Q: What does DFT (PBE) give for Co₃Ge₂SeS (#160) (remark: doubtful: it includes the strain energy of another functional's geometry)?
A: The ΔH_mix relative to Co₃Ge₂Se₂ (R3̄m) and Co₃Ge₂S₂ (R3̄m) is -0.747 meV atom⁻¹.